1. Au2 In1 Sn1 Th1 Y1 (P-4m2): AFQMC on the volume (against r²SCAN) relative AFQMC correction to the equilibrium volume -2.5 %
2. rock-salt CsH (Fm-3m): AFQMC on the volume (against r²SCAN+rVV10) relative AFQMC correction to the equilibrium volume 0.8 %
3. NaCl-type CaTe: AFQMC on the volume (against r²SCAN+rVV10) relative AFQMC correction to the equilibrium volume 1.3 %